Simulation summary

| compound | space group | system | method | remark | result |
|---|---|---|---|---|---|
| Hf$_{2}$TaAlC$_{4}$ | Pmmm, No. 47 | - | GGA-PBEsol | - | lowest optical phonon at the zone centre (negative if imaginary) 71.97 cm⁻¹; electron-phonon coupling constant λ 0.288; electrons' mean free path at 300 K 11.90 nm |
| TaSiP | P4/nmm, No. 129 | - | SG4 | - | volume 14.8 Å³/atom |
| CrAu$_{3}$ | Pm$\bar{3}$m, No. 221 | using the CrIr$_{3}$ cell parameters | HSE06 | - | density of states within about 0.2 eV of the Fermi level 0.224 states/eV per atom; spin polarisation near the Fermi level -27.68 %; largest spin moment on one atom 3.922 μB |
| HfVN$_{2}$ | Pmmn, No. 59 | - | r²SCAN | not the ground state; doubtful | density 10.38 g/cm³; mean distance to the nearest neighbour 2.110 Å; lattice constant a 3.090 Å; lattice constant b 4.356 Å; lattice constant c 6.121 Å; mean distance from the V site to its 6 nearest neighbours 2.159 Å |
| MgNb$_{2}$Ni$_{3}$ | P4/mmm, No. 123 | using the MgNb$_{2}$Ir$_{3}$ cell parameters | HSE06 | - | density of states within about 0.2 eV of the Fermi level 0.816 states/eV per atom |
| YAgSe$_{2}$ | C2/m, No. 12 | - | r²SCAN | - | volume 26.2 Å³/atom |
| ordered AlP$_{0.5}$As$_{0.5}$ | C2/m, No. 12 | using the Ga$_{2}$PAs cell parameters | TPSSh | - | computed smallest direct gap 1.127 eV |
| LaAu5 | P6/mmm | - | r²SCAN+D3(BJ) | - | energy of formation -0.48 eV/atom |